Calculated properties

crystal, space group, theory, remark, result
CdZn5, "P-62m, No. 189", PET-OMat-S (machine-learned potential), -, mean atomic volume 16.4 Å3/atom
Mn2Co2PtNi3, C2/m, PET-OMat-S (machine-learned potential), not the ground state, enthalpy of formation -0.08 eV atom⁻¹